* La2Sb in Pnma, (100) surface, 10.3 Å film: r2SCAN surface energy σ 0.93 J/m2
* V2MoAu in P4/mmm, (110) surface, 8.8 Å film: HISS (remark: doubtful: it includes the strain energy of another functional's geometry) surface energy σ 2.09 J/m2
* MgSc3In in Cmcm, (010) surface, 10.3 Å film: BEEF-vdW (remark: doubtful: it includes the strain energy of another functional's geometry) surface energy σ 1.46 J/m2
* CoPt2Ni3 in Cm, (010) surface, 7.9 Å film: PBEsol surface energy σ 2.46 J/m2
* LaYBi in P4/nmm, (100) surface, 4.6 Å film: PET-MAD-S 1.6 (machine-learned potential) surface energy σ 0.93 J/m2
* Sc3PdAl3Si2 in P-62m, (10-10) surface, 5.7 Å film: PET-OMAD-S (machine-learned potential) surface energy σ 1.58 J/m2
* Sc4GeS3 in I4/mmm, (100) surface, 10.5 Å film: HSE06 (remark: doubtful: it includes the strain energy of another functional's geometry) surface energy σ 0.63 J/m2
* Nb4V2Mo3 in P-3m1, (11-20) surface, 6.7 Å film: r2SCAN surface energy σ 2.65 J/m2